First-principles data

Compound & Space group & Case & Method & Ionization potential [eV] & lab value \\
\hline
wurtzite InN & P63mc & (10-10) surface, 6.2 Å film & PW91 & 5.18 & - \\
MnZnOTe & P3m1 & (11-20) surface, 7.8 Å film & PBE & 4.79 & - \\
orthorhombic OSn & #31 & two-dimensional (2D) nanosheet, 2 ML & r2SCAN & 5.47 & OSn (P4/nmm): ionisation energy = 4.65 eV (film, p-type, measured in air, photoelectron spectroscopy in air) \\
orthorhombic In$_2$Te$_5$ & #36 & two-dimensional (2D) nanosheet, 2 ML & PBEsol+D3 & 4.88 & - \\